Calculated properties

r2SCAN meta-GGA run on NbSi2 (P6222), free-standing 1.18 nm diameter [2-1-10] nanowire, 36 atoms per repeat, as Nb12Si24 (remark: partly reconstructed from the ideal cut; magnetic here, unlike the bulk, perhaps spuriously; functionals differ widely on its moments; its moments gain little, and may vanish with more k-points) finished: largest local magnetic moment on any atom = 0.23 μB, minimum local magnetic moment (negative if antiparallel to the largest) = -0.07 μB, net total of the atom-resolved magnetic moments (36-atom cell) = 0.18 μB
r2SCAN meta-GGA run on Ta2N (P-3m1, #164), free-standing 0.49 nm thick (0001) film, 3 atomic layers, Ta termination top and bottom, bulk-truncated d12(Ta–N) = 1.26 Å (remark: not checked against measurements) finished: energy per atom relative to the bulk crystal at 0 K = 1.082 eV/atom, excess energy per unit nominal surface area at 0 K = 3.18 J/m²
RPBE on rescaled r2SCAN geometries run on TaP (I4_1md, #109), free-standing 1.7 nm diameter [100] nanowire, wire stoichiometry Ta24P24, 48 atoms in the 1D unit cell, temperature 300 K, axial current flow (remark: not checked against measurements) finished: conductance in the ballistic limit (Fermi energy shifted by -0.2 eV) = 5.43 G₀, conductance in the ballistic limit (Fermi energy shifted by -0.1 eV) = 5.31 G₀, conductance in the ballistic limit (Fermi energy shifted by +0.1 eV) = 7.31 G₀, conductance in the ballistic limit (Fermi energy shifted by +0.2 eV) = 6.93 G₀
r2SCAN+rVV10 run on rebonded SB-stepped Si(001)-2×1 surface (otherwise bare), reaction BH2* → BH* + H* (decomposition of an adsorbed fragment; the group's H moves to a surface Si atom that is three or more bonds from its site, and its B atom bonds to a surface Si atom that is two bonds from its site) at two neighbouring rebonded atoms at a step's foot (Si-BH2 and Si-H), 4.73 nm² supercell (remark: a bare dimer is flat rather than buckled in some state; its electronic state is in doubt; the steps were kept buckled, though a level form with spins is lower in some methods; the surface rearranged as it relaxed) finished: bond distance of the new H-Si bond in the product state = 1.49 Å, bond distance of the new B-Si bond in the product state = 2.01 Å
r2SCAN meta-GGA run on amorphous Ga-Zn oxide (Ga:Zn = 2:1), O atom (bonded to 2 Ga and 1 Zn; 3.21 Å from the defect) at interstitial H (charge +1; as a hydroxyl; nearest metals Ga at 2.4 Å, Ga at 2.4 Å, Ga at 2.6 Å, Ga at 2.9 Å and Ga at 2.9 Å) (remark: not checked against measurements; a learned potential made the glass; includes a lasting rearrangement of the glass; without the cell's charged background, about 0.2 eV higher per unit of positive charge; with the core hole its sign may differ) finished: O 1s XPS binding energy shift (initial-state approximation) referenced to the mean of all O sites in the defect-free film = -0.45 eV, ΔEB(O 1s, initial state) with respect to the same site in the defect-free cell = -0.15 eV
HSE06 + transition-state theory with a kT/h prefactor run on O-vacancy defect near the interface of an amorphous HfO2 film on amorphous SiO2 (model #2), 5.3 Å into the amorphous SiO2 from interface 1, total charge 0, reaction: Si-Si + HF → Si-F + H-Si (remark: one path at one site in one model; not checked against measurements) finished: log10 of the ZPE-corrected forward rate constant in s⁻¹ at 125 °C = -1.9, log10 of the ZPE-corrected forward rate constant in s⁻¹ at 400 °C = 4.4, base-10 logarithm of the reverse rate constant (s⁻¹) including zero-point energy at 125 °C = -27.6, base-10 logarithm of the reverse rate constant (s⁻¹) including zero-point energy at 400 °C = -10.8
r2SCAN meta-GGA run on amorphous indium-gallium oxide (3:1 In:Ga), O atom (bonded to 4 In; 2.87 Å from the defect) at interstitial H (charge +1; as a hydroxyl; nearest metals In at 2.7 Å, In at 2.7 Å, In at 2.8 Å, In at 2.9 Å and In at 3.0 Å) (remark: not checked against measurements; a learned potential made the glass; includes a lasting rearrangement of the glass; without the cell's charged background, about 0.2 eV higher per unit of positive charge; with the core hole its sign may differ) finished: O 1s XPS binding energy shift (initial-state approximation) referenced to the mean of all O sites in the defect-free film = 0.18 eV, ΔEB(O 1s, initial state) with respect to the same site in the defect-free cell = -0.04 eV
r2SCAN with semicore states run on non-crystalline In–Ga–Zn oxide with [In]:[Ga]:[Zn] = 2:3:1, O atom (bonded to 2 In and 2 Ga at 1.85 to 2.38 Å), non-defective cell, melt-quench realization 7 (remark: such values missed their lab check; a learned potential made the glass) finished: ¹⁷O NMR quadrupolar coupling parameter C_Q = -4.02 MHz
harmonic transition-state theory on optB88-vdW//rev-vdW-DF2 run on the reaction Co(cyclo[C(CHCH3)CHCHCHCH])(EtCp)* → Co(EtCp)* + cyclo[C(CHCH3)CHCHCHCH]* on Si-terminated CoSi2(111) precovered with 16.1 Si per nm², 1.49 nm² cell (remark: the same calculation in rev-vdW-DF2 missed its lab check on clean surfaces' barriers; DFT didn't follow the whole path) finished: log10 of the forward rate constant in s⁻¹ at 200 °C = -2.6, log10 of the forward rate constant in s⁻¹ at 300 °C = 0.3, log10 of the forward rate constant in s⁻¹ at 400 °C = 2.4, common logarithm of the rate constant of the back reaction in s⁻¹ per site, at 300 °C and unit coverages = -11.6
TASK on r2SCAN+rVV10 geometries run on a shorted capacitor of polar (Pca21) Hf0.5Zr0.5O2 (001) between O-ended RuO2(100) electrodes, 8 cation planes thick, ordered alloy, rutile RuO2 strained to fit the film, abrupt single-domain model, polarization counted from cubic fluorite, with 1/2 O removed and 1/2 F added for each outermost cation at its top interface, polarized toward the top interface (remark: not checked against measurements; an electrode reconstructed; sensitive to spin in the reference capacitor; the reference film became distorted at an interface) finished: ΔΦBn (top interface, vs. stoichiometric interface) = 0.06 eV
r2SCAN-D4//ωB97X-D3(BJ) run on product complex of the gas-phase silylation Rh(MeCp)(chd) + SiH4 → Rh(SiH3)(chd) + MeCpH, singlet; MeCpH: 1-methylcyclopentadiene, chd: 1,3-cyclohexadiene (remark: not checked against measurements) finished: H − H(separated reactants) at 298 K = 9.6 kJ/mol
rev-vdW-DF2//r2SCAN+rVV10 run on (101) surface of α-cristobalite SiO2 with 4.9 Q³ silanols per nm², reaction O-SiH2Me* + O → O-SiH2(CH2)* + OH (hydrogen abstraction by a radical; following O-H* + SiH3Me → O-SiH2Me* + H2; the grafted Si is bonded to one O of the surface), cell area 1.63 nm² (remark: not checked against measurements) finished: overall reaction energy ΔE (isolated reactants → isolated products) = -0.13 eV
optB88-vdW//rev-vdW-DF2 run on reaction SiH2Cl2* → SiHCl2* + H* on Si-terminated C54-TiSi2(111) precovered with 3.9 (Cp) per nm², supercell area of 1.82 nm² (remark: the same calculation in rev-vdW-DF2 missed its lab check on clean surfaces' barriers; the layer has a lower arrangement that the search missed; the barrier may be too high, as the path starts above the reactants' lowest state; the surface itself rearranges; the layer rearranges into a higher form than its reference, and a lower one may exist; the saddle is mainly another motion than the bond's breaking) finished: activation barrier relative to the adsorbed reactant = 0.95 eV, saddle-point energy with respect to the gaseous reactant = 0.47 eV
ωB97M-V/SMD//B3LYP-D4 with 12 explicit outer waters run on ligand-exchange equilibrium [Zr(OH)2(H2O)6]²⁺ + C6H6O3 ⇌ [Zr(C6H5O3)(OH)(H2O)4]²⁺ + 3 H2O in water, ligand, in any protonation state: maltolate (remark: not checked against measurements, and ωB97M-V/SMD's mean absolute error on binding constants is 2.5 log units) finished: base-10 logarithm of the equilibrium constant at 25 °C = 6.7, standard reaction Gibbs energy at 25 °C = -38.3 kJ/mol
RPBE run on NiGe (Pnma, #62), MnP-type, b < a < c, uniaxial tension along [100], all other stress components relaxed finished: true stress at 27.5% tensile strain = 10.3 GPa
r2SCAN meta-GGA run on C diffusion along the coincidence interface of Ru(0001) with N-terminated wurtzite AlN(000-1), coincidence-site match of 4:3 surface cells, θ = 30°, AlN strain 0.5%, 0.5% (remark: this method missed its lab check; an idealized interface) finished: C_i migration barrier, [2-1-10] direction = 1.55 eV, C_i migration barrier, [01-10] direction = 1.55 eV
RPBE//rev-vdW-DF2 run on N(CH3)2-precovered (3.9 nm⁻²), Si-terminated TaSi2(10-12) with adsorbed SiHCl2, supercell area of 1.53 nm² (remark: the same calculation in rev-vdW-DF2 missed its lab check on clean surfaces; the layer rearranges into a higher form than its reference, and a lower one may exist; an adsorbed state may be short-lived) finished: ΔE_ads relative to the clean surface (positive = weaker adsorption) = 1.49 eV
r2SCAN with semicore states run on amorphous indium-gallium oxide (1:5 In:Ga), Ga atom (bonded to 4 O at 1.82 to 1.87 Å) (the 3rd highest in coupling of 3 such), non-defective cell, melt-quench realization 4 (remark: such values missed their lab check; a learned potential made the glass; the sign means little, as η is near 1) finished: ⁷¹Ga quadrupolar coupling constant C_Q = -13.3 MHz
RPBE ΔSCF on r2SCAN+rVV10 geometries run on pristine Cu(111), C atom (bonded to 2 C and Si) of intact adsorbed SiPh(OMe)3, surface concentration Γ = 0.67 nm⁻² (remark: not checked against measurements) finished: core-level C 1s binding-energy shift (relative to C bonded to 2 C and Si in gaseous SiPh(OMe)3, after adding the adsorbate-free surface's work function) = -0.76 eV
PBE0-D3(BJ) on r2SCAN+rVV10 geometries run on non-crystalline SiO2 with 1 mol of OH per 6 mol of Si (simulation cell Si36O75H6), reaction Si-OH + CH3OH → Si-OCH3 + H2O of one molecule with one Si-OH bond, for cleavage of one typical Si–O bond of length 1.61 Å, Si center bound to 4 O, departing O bound to 1 H and 1 Si, Si–O–H angle 123° (remark: barely checked against measurements; the glass is a bond-switching model; other bonds change too; probably about 0.2 eV too low, to judge by coupled cluster on molecules; includes the molecule's move from another atom, where it may react more easily) finished: activation barrier ΔE‡ referenced to the molecule's most stable precursor state at the bond = 1.77 eV
DFT-LDA run on Zn/O co-doped AlN (4.17% Zn on metal sites, 4.17% O on anion sites) constrained to the flat-layered hexagonal geometry, stress-free, Al46Zn2N46O2 SQS supercell, one configuration (remark: not checked against measurements) finished: energy difference from the wurtzite phase, E − E_wurtzite = 186.5 meV per formula unit
r2SCAN+rVV10 run on F-covered AlN(0001) having three F atoms for each four uppermost Al, at an adsorbed HF coverage of 2.0 nm⁻², 1.00 nm² supercell (remark: a rebuilt layer, which a real surface needn't reach; from a provisional projection; the polar slab has an unscreened field) finished: ICOHP(H-N), mean for added H bonded to 1 N = -8.87 eV, ⟨ICOBI⟩(H–N), added H, CN_N = 1 = 0.83
unimolecular rate theory on r2SCAN-D4//PBE0-D3(BJ) run on gaseous Sc(Me-amd)3, 10 Pa in 100 Pa of N2, Me-amd: N,N'-dimethylacetamidinate (remark: the same calculation in ωB97M-V missed its lab check on main-group rates) finished: log10(k_max / s⁻¹) for total one-step unimolecular decomposition at 100 °C, with k_max an upper bound = -18.3, log10(k_max / s⁻¹) for total one-step unimolecular decomposition at 200 °C, with k_max an upper bound = -10.8, log10(k_max / s⁻¹) for total one-step unimolecular decomposition at 300 °C, with k_max an upper bound = -5.7, log10(k_max / s⁻¹) for total one-step unimolecular decomposition at 400 °C, with k_max an upper bound = -2.0
r2SCAN+rVV10 run on short-circuited TaC(111)/Al0.75Y0.25N(0001)/TaC(111) capacitor with a wurtzite film and C-terminated electrodes, 8-cation-layer film, minority cations ordered in zigzag chains, rocksalt TaC electrodes strained to the film lattice, monodomain with sharp interfaces, at the contact where P points toward the electrode (remark: not checked against measurements; the electrode is strained by up to 6.2%) finished: interlayer spacing between the last cation layer of the film and the first electrode layer = 2.11 Å, rumpling of the electrode's first atomic plane = 0.21 Å, Bader charge per unit area of the electrode half nearer the interface = -6.04 e/nm², avg. Bader charge, outermost film N = -2.26 e, maximum height of the film's N atoms above its outermost cation plane = -0.42 Å
r2SCAN meta-GGA run on Nb3Al (Pm-3n), free-standing 0.58 nm diameter [110] nanowire, 11 atoms per repeat, as Al3Nb8 (remark: partly reconstructed from the ideal cut; magnetic here, unlike the bulk, perhaps spuriously) finished: mean bond-length relaxation (d_relaxed − d_ideal)/d_ideal from the ideal cut = -4.3 %, largest center-to-center distance between atoms across the nanowire = 4.8 Å
rev-vdW-DF2 run on bare GaN(10-10), ordered monolayer of the thiol C2H6S (R-SH → RS* + H*, R = ethyl, H* on a surface anion), 2.43 molecules per nm², 2 per cell (remark: this kind of calculation missed its lab check; such changes were mostly too negative) finished: work function change upon coating (vacuum level shift, no band bending) = -0.76 eV
r2SCAN+rVV10 run on In2SSe2 monolayer, α-In2Se3 structure, selenium-indium-sulfur-indium-selenium from the bottom, in a form that is polar, but stacked as AbBaC, on its own relaxed lattice (remark: not checked against measurements) finished: energy difference ΔE with respect to the polar phase = 8.05 meV per 5-atom cell
ωB97M-V/SMD//B3LYP-D4 run on the third transition state in the aqueous cleavage of the Ge-O bond of Ge(OGeH3)(OH)2-OGeH3 (a cluster model of GeO2) by acid hydrolysis with H3O⁺, 3 further explicit waters, etchant at 1 mol/L, associative path; at this point: Ge-O breaks finished: Wiberg bond index of the Ge–O bond to the leaving group = 0.20, IAO net charge q(Ge) of the central atom = 1.74 e, net atomic charge of the leaving O from IAO population analysis = -0.81 e
r2SCAN+rVV10 with HSE06 band edges run on ordered Mg0.5Zn0.5Se (P-4m2, #115), In substituting for Mg, ordered alloy, at the chemical-potential limit that minimizes the defect formation energy, μ_In = 0 eV and μ_Mg = -1.64 eV referenced to the elements (remark: not checked against measurements) finished: ΔEf(q = +1) with the Fermi energy at the VBM = -1.67 eV, ΔEf(q = -1) with the Fermi energy at the VBM = 4.05 eV, ΔHf (EF = E_VBM + Eg/2) = -0.20 eV
r2SCAN meta-GGA run on InSb (F-43m) with Se replacing 1.56% of the Sb atoms (2.3×10²⁰ cm⁻³), non-SOC calculation, ordered array of charge-neutral dopants, undoped r2SCAN+rVV10 cell parameters (remark: the same calculation in HSE06 missed its lab check; the band is ill-defined at some k-points; the sampled k-points may miss some valleys) finished: electron optical effective mass = 0.162 m_0, unscreened plasma energy ħω_p = 1.38 eV
binary-encounter-Bethe (BEB) theory on Hartree-Fock orbitals with an ωB97M-V threshold run on gaseous Al(C5Me5)Me2, name: dimethyl(pentamethylcyclopentadienyl)aluminium (remark: this method missed its lab check) finished: peak total electron-impact ionisation cross-section = 32.6 Å²
rev-vdW-DF2 run on transfer of one hydrogen atom from Si3H8* to the surface, leaving SiH3SiHSiH3*, on NiSi(111) (Ni/Si-terminated, 2.6 preadsorbed PF3/nm²), supercell area of 1.16 nm² (remark: not checked against measurements; an adsorbed state may be short-lived) finished: ΔrE for separately adsorbed species = -1.29 eV